According to DFT (LDA), Al8Fe4La in I4/mmm (magnetic moments reversed on every other (110) plane) has a DOS within ~0.4 eV of E_F of 0.691 states/eV per atom and a largest local magnetic moment (spin contribution) of 1.381 Bohr magnetons.
At the vdW-DF-C09 level, Ga3B4N6As in R3m shows a DOS within ~0.4 eV of E_F of 0.035 states/eV per atom.
At the GFN1-xTB (tight binding) level, InB6N4As3 in Imm2 (-1.6% biaxial strain parallel to (010)) shows a DOS within ~0.4 eV of E_F of 0.069 states/eV per atom.
At the HSE03 level, Sn3In3Ni4Sb2 in R3m shows a DOS within ~0.4 eV of E_F of 0.326 states/eV per atom.